Computed values

[r2SCAN+rVV10] In5AlI8 in F-43m: formation energy = -0.5 eV atom⁻¹
[HSE] Cd2Ge2AsP3 in P2221: calculated E_gap = 1.3 eV
[Meep, on r2SCAN with the gap of HSE06] orthorhombic Bi2Sn2Pt2Ir3Hf4ScTe in Imm2, gap: HSE06, wavelength: 365, period: 100, width: 30, height: 135: wire grid polarizer contrast ratio at 365 nm = 58.8 dB, wire grid polarizer transmission (365 nm) = 61 %
[optB86b-vdW] tetragonal ThLiSb2 in P4/nmm: formation energy = -0.8 eV atom⁻¹